Computed values

MoSiAs (P4/nmm) by r2SCAN+SOC → electronic density of states near the Fermi level (within about 0.2 eV) 0.537 states/eV per atom